Calculated properties

According to Boltzmann equation in PET-OMat, on a structure that the potential relaxed and DFT didn't, wolframite-type MnMoO4 (temperature: 300) has a mean relative phonon linewidth at 300 K (BTE, machine-learning potential) of 2.69 %, a MLIP-BTE fraction of phonon thermal conductivity arising from intermode tunneling at 300 K of 9.16 %, a proportion of heat-carrying phonon scattering due to 4-phonon interactions at 300 K (Peierls-Boltzmann equation, machine-learning force field) of 5.3 % and a phonon MFP at 50% of cumulative κL at 300 K from the Boltzmann transport equation with an MLIP of 10.2 nm.